First-principles data

compound	symmetry	system	theory	remark	surface energy γ [J/m^2]
Ru2PtCuAl2	P4/mmm	(110) slab, 4.3 Å thick layer	r2SCAN+rVV10+SOC	doubtful: it includes the strain energy of another functional's geometry	2.2
Nb3Ge2	P4/mbm	(100) slab, 3.4 Å thick layer	PET-OMat-S (machine-learned potential)	-	2.2
InAlPSb	P3m1	(11-20) slab, 8.5 Å thick layer	mBEEF	doubtful: it includes the strain energy of another functional's geometry	0.4
Co2PdNi	P-6m2	(11-20) slab, 6.4 Å thick layer	EAM (force field)	-	1.9